First-principles data

formula & space group & system & lab value & method & remark & result \\
\hline
LuCo3B2 & P6/mmm & - & a = 4.959, c = 3.035 Å (298 K) & DFT (PBE) & - & density 9.747 g/cc; mean nearest-neighbour distance 2.202 Å; cell length a 4.948 Å; lattice parameter c 3.001 Å; average distance from the Lu site to its 20 nearest neighbors 2.893 Å \\
Ta2O5 & Cmmm & - & - & DFT (PBE) & - & direction-averaged hole mass m$_h$ (harmonic mean) 2.244 m_0 \\
Ge2SiN4 & Imma & - & - & SevenNet-0+D3(BJ) (machine-learned potential) & - & mean atomic volume 9.5 Å³ per atom \\
LaYAlGaO$_6$ & R3 & - & - & DFT (PBE) & - & E$_{form}$ -2.98 eV atom⁻¹ \\
Ti$_3$VO$_8$ & Cmmm & - & - & DFT (PBEsol) & - & longest Ti–X distance (X = first-shell neighbor) 1.983 Å \\
InGaAlSb$_3$ & P3m1 & - & - & RPBE & - & mean atomic volume 33.3 Å³ per atom \\
diamond (C) & - & at 4 GPa & C (diamond, Fd-3m) at ambient pressure: static permittivity = 5.68 (bulk) & DFT (PBEsol) & - & static dielectric constant κ 5.8 \\
RbMnSb & P4/nmm & - & - & DFT (PBEsol) & - & net magnetic moment μ 0.00 μ_B/atom \\
SnSi$_3$CGe$_3$ & Amm2 & -2% uniaxial strain along [010] & - & DFT (PBE) & - & mean density of states in a window of roughly ±0.2 eV centred on E$_F$ 0.253 states/eV per atom; strain energy 2.037 meV/atom; stress along the uniaxial loading direction (positive for tension) -1.789 GPa \\
La$_2$WO$_6$ & P2$_1$2$_1$2$_1$ & -1% uniaxial strain along [010] & - & DFT (r2SCAN) & - & longest La–X distance (X = first-shell neighbor) 2.684 Å; average strain perpendicular to the loading direction 0.309 % \\
cubic SiP$_2$ & - & - & - & DFT (PBEsol) & - & mean density of states in a window of roughly ±0.4 eV centred on E$_F$ 0.135 states/eV per atom \\
Na$_2$Mn$_2$AsSb & P4mm & +1.2% uniaxial strain along [110] & - & DFT (PBEsol) & - & maximum atom-resolved spin moment 3.462 μB; strain energy 0.539 meV/atom; stress along the uniaxial loading direction (positive for tension) 0.745 GPa \\
Pt$_3$Fe & P4/mmm & +1.6% uniaxial strain along [100], other dimensions held & unstrained Pt3Fe (Pm-3m): ordered moment = 3.3 μB (for Fe) & DFT (LDA) & - & mean density of states in a window of roughly ±0.4 eV centred on E$_F$ 1.037 states/eV per atom; maximum atom-resolved spin moment 3.082 μB; stress along the uniaxial loading direction (positive for tension) 5.985 GPa \\
Ni$_2$MnGa & Fm$\bar{3}$m & -1.5% uniaxial strain along [111] & - & DFT (PBEsol) & - & mean atomic volume 11.6 Å³ per atom \\
SrPd$_5$ & P6/mmm & - & - & DFT (PBEsol) & doubtful & DOS at E$_F$ 0.906 states/eV per atom \\
HfTe$_2$ & P$\bar{3}$m1 & -1% biaxial strain in the (0001) plane & - & rev-vdW-DF2 & - & lowest optical phonon frequency at Γ (imaginary shown as negative) 93.57 cm⁻¹ \\
Sn3Ge3N8 & Pm & +3% biaxial strain in the (001) plane, other dimensions held & - & DFT (PBEsol) & - & calculated electronic band gap 0.48 eV \\
Pb$_2$MgSe$_2$Te & P$\bar{3}$m1 & +1.6% uniaxial strain along [0001] & - & DFT (LDA) & doubtful: the gap is so narrow that the bands may be inverted & electron effective mass m* 0.20 m_0 \\
LaPt$_5$ & P6/mmm & -0.8% uniaxial strain along [1-100] & unstrained LaPt5 (CaCu5 type, P6/mmm): band gap = 0 eV (a metal, no gap) & DFT (r2SCAN) & - & calculated electronic band gap 0.00 eV \\
Fe$_7$Ru & P$\bar{6}$m2 & at 4 GPa & - & LDA+SOC & - & mean atomic volume 9.9 Å³ per atom \\
SrCaAsI & Pmm2 & - & - & DFT (LDA) & - & E$_{form}$ -1.31 eV atom⁻¹ \\
CoAuAl3 & P3m1 & -1% uniaxial strain along [0001] & - & DFT (LDA) & - & mean atomic volume 14.6 Å³ per atom \\
Ru2CoRh & Pmm2 & - & - & DFT (PBEsol) & not the ground state & mean density of states in a window of roughly ±0.2 eV centred on E$_F$ 1.180 states/eV per atom; average Fermi velocity 3.418 10⁵ m/s; spin polarization near the Fermi level 4.98 %; maximum atom-resolved spin moment 0.920 μB; unscreened plasma energy averaged over polarisation directions 6.342 eV; orientationally averaged ρλ figure of merit 5.320 10⁻¹⁶ Ω m² \\
HfZrMo$_4$N$_6$ & R3 & - & - & revPBE & - & mean density of states in a window of roughly ±0.4 eV centred on E$_F$ 0.423 states/eV per atom \\